First-principles data

[r²SCAN molecular dynamics] (0001) surface of graphite, one impact of a neutral 36 eV Ar atom, perpendicular impact on a slab at 0 K, lateral offsets of 0.08 and 1.36 Å from two uppermost C atoms, depth positive below the highest host atom and negative above (remark: one trajectory, not a mean): ΔPE at 1 fs = -0.03 eV, ΔPE at 5.9 fs = 0.20 eV, ΔPE at 10.9 fs = 2.28 eV, ΔPE at 16.2 fs = 10.63 eV, ΔPE at 21.7 fs = 18.36 eV, ΔPE at 24.6 fs = 18.34 eV